Simulation summary

r²SCAN+rVV10 gives an unsupported 6-cation-layer slab model of the rutile (P42/mnm) GeO2 (101) surface (2×1 cell, with 2 HF taken up on each face per 46 Å² cell) (remark: not checked against measurements) a surface stress along the 8.81 Å cell edge (tensile positive) of 1.53 N/m, a surface stress in the in-plane direction orthogonal to the 8.81 Å edge of the surface cell (positive values tensile) of 2.19 N/m and a magnitude of the surface shear stress along the 8.81 Å cell edge of 0.00 N/m.